Simulation summary

Crystal, Case, Theory, Remark, Kinetic energy of the scattered He [eV], Kinetic energy of reflected helium normalised to its impact energy (E/E_0) [%]
clean (100)-oriented tungsten surface, "one impact of a neutral 15 eV He atom, incident along the normal, on a line that passes 0.53 Å from W at the top and 1.73 Å from W 1.5 Å below the top, slab at 0 K", r²SCAN molecular dynamics, "not checked against measurements; the error in the total energy is over a tenth of the energy lost; one trajectory, not a mean", 14.22, 94.8